- TiCr3Ga2C2 in P3m1: r²SCAN bulk modulus B 137 GPa
- MgAu4Bi5 in C2/m: r2SCAN+rVV10 hyperbolic bandwidth 0.00 eV, absorptive part ε2 of the interband dielectric function averaged from 800 to 2500 nm 52